PET-MAD-S 1.6+D3(BJ) (machine-learned potential) run on In3GaN2As2 (space group Cm), -0.5% biaxial strain in the (010) plane finished: volume = 19.5 Å3/atom
mBEEF run on GaAlB2N4 (space group R3m), -1% biaxial strain in the (0001) plane finished: volume = 8.2 Å3/atom